Simulation summary

Formula  Space group  System  Method  Remark  Result
VRu2Zn  P4/mmm, #123  -1% [110] uniaxial strain  PBEsol  doubtful: differences from other cells or methods may come from unequal k-meshes, smearings or other settings  lowest ω_opt(Γ) (< 0 if imaginary) -27.58 cm^-1
WPdNi4  F-43m, #216  -  SevenNet-0 (machine-learned potential)  -  cell volume per atom 12.0 Å3/atom
MgZr3  I4/mmm, #139  -1.5% isotropic strain within the (001) plane  r2SCAN  -  strain along the (001) plane normal 1.237 %
ordered Mg0.75Zn0.25Se  Amm2, #38  +2% isotropic strain within the (010) plane  r2SCAN  -  static dielectric constant ε0 7.4
KNa2LaI6  R3, #146  -  r2SCAN+D3(BJ)  -  computed band gap 3.62 eV
Y2PTe  C2/m, #12  -  optB88-vdW  -  cell volume per atom 25.9 Å3/atom
gamma-FeSi2  -  +2.4% isotropic strain within the (001) plane  WC  without LO-TO splitting  ω_max(Γ) 334 cm^-1
ordered In0.25Al0.75P0.5Sb0.5  Cm, #8  -  HSE06  without LO-TO splitting  ω_max(Γ) 430 cm^-1